compound; symmetry; system; theory; result
Li₇Ag₂N₃; R3̄m, rhombohedral; +5.4% shear strain between [1-100] and [0001]; PBE; "mean NN distance 2.058 Å; distance from silver to the closest atom in its first coordination shell 2.098 Å; maximum distance from Ag to its first-shell neighbors 2.103 Å"
NiO₈Cl₂; -; two-dimensional structure, -0.5% biaxial strain in its plane; PBEsol; "mean NN distance 1.510 Å; separation of the outermost nuclei along the surface normal 6.333 Å; distance from nickel to the closest atom in its first coordination shell 2.027 Å; maximum distance from Ni to its first-shell neighbors 2.027 Å"
Mg₂Sn₂SiO₈; C2/m, monoclinic; on the lattice of Mg2Sn2GeO8; PBE; "mean NN distance 1.951 Å; average Si-site bond length (6 nearest neighbors) 1.906 Å"
zinc aluminum selenide; -; two-dimensional structure; PBEsol; "mean NN distance 2.395 Å; separation of the outermost nuclei along the surface normal 9.496 Å; lattice parameter a 3.832 Å; average Se-site bond length (first coordination sphere) 2.429 Å"
MoHfS₄; -; two-dimensional structure, on the lattice of MoReS4; PBE; "mean NN distance 2.427 Å; separation of the outermost nuclei along the surface normal 3.358 Å; average Hf-site bond length (6 nearest neighbors) 2.497 Å"
aluminium arsenide; -; -3% biaxial strain in the (001) plane, other dimensions held; r²SCAN; "mean NN distance 2.409 Å; distance from aluminum to the closest atom in its first coordination shell 2.409 Å; maximum distance from Al to its first-shell neighbors 2.409 Å"
thallous iodide; -; two-dimensional structure, +4.5% biaxial strain in its plane; r²SCAN; "mean NN distance 3.239 Å; separation of the outermost nuclei along the surface normal 3.324 Å; distance from thallium to the closest atom in its first coordination shell 3.239 Å; maximum distance from Tl to its first-shell neighbors 3.668 Å"
IrRh₂Co₃; Cm, monoclinic; +2.25% shear strain between [010] and [001]; PBEsol; "mean NN distance 2.514 Å; distance from iridium to the closest atom in its first coordination shell 2.512 Å; maximum distance from Ir to its first-shell neighbors 2.665 Å"